## monoclinic ZrO2 (P21/c), Ir on Zr's site, charge 0, spin 1/2, about C1 symmetry, nucleus: Zr with 7 O at 2.05 to 2.26 Å, 3.2 Å from the atom with the most spin
PBEsol on HSE06 geometries results
remark: not checked against measurements
quadrupole coupling eQVzz/h of ⁹¹Zr: -19.1 MHz

## HfZrO4 (Pc), Al on Hf's site next to N on O's site, polar orthorhombic phase, Hf and Zr in alternate (001) planes, charge +1, spin 1/2, on the O site with 2 Hf and 1 Zr at a mean 2.11 Å, about C1 symmetry, nucleus: Zr with 6 O at 2.03 to 2.22 Å and 1 N at 2.36 Å, 2.36 Å from the atom with the most spin
DD-PBE0 on HSE06 geometries results
quadrupole coupling eQVzz/h of ⁹¹Zr: -30.5 MHz
net spin on the atom (in its Voronoi cell): -0.009 electrons

## monoclinic HfO2 (P21/c), Zr on Hf's site next to interstitial H, charge 0, spin 1/2, about C1 symmetry, nucleus: Zr with 7 O at 2.14 to 2.25 Å and 1 H at 2.34 Å, part of the defect and with the most spin
DD-PBE0 on HSE06 geometries results
remark: not checked against measurements; this charge is never the stable one
quadrupole coupling eQVzz/h of ⁹¹Zr: 18.7 MHz